Computed values

When thermal ALD of Mo on Mo(110) using MoF6 and Al(CH3)3 (doses: 10 Pa for 2 s then 100 Pa for 10 s, with 5 s purges) is calculated with a mean-field microkinetic model on RPBE//rev-vdW-DF2 (worse than guessing on published processes) (remark: this model missed its lab check; saturation is unsure, as dense layers rebuild the surface; no growth of Mo, with solid C favoured; that may be false, as this functional puts deposition too far uphill), the net GPC (Mo, 100 °C) is 0.00 atoms/nm², the net GPC (Mo, 200 °C) is 0.00 atoms/nm², the net GPC (Mo, 300 °C) is 0.00 atoms/nm² and the net GPC (Mo, 400 °C) is 0.00 atoms/nm². We ran a mean-field microkinetic model on r²SCAN+rVV10//rev-vdW-DF2 (worse than guessing on published processes) on thermal ALD of MoSi2 on Si-terminated tetragonal MoSi2(112) from MoBr4, then SiH3N(CH3)2 (doses: 10 Pa for 2 s then 100 Pa for 10 s, with 5 s purges) (remark: this model missed its lab check; growth from the precursor alone may be false; some by-products' volatility is assumed; saturation is unsure, as dense layers rebuild the surface; no growth of MoSi2; that may be false, as this functional puts deposition too far uphill; not yet steady) and found that its net GPC (Mo, 200 °C) is 0.0088 atoms/nm² and its net GPC (Si, 200 °C) is 0.018 atoms/nm².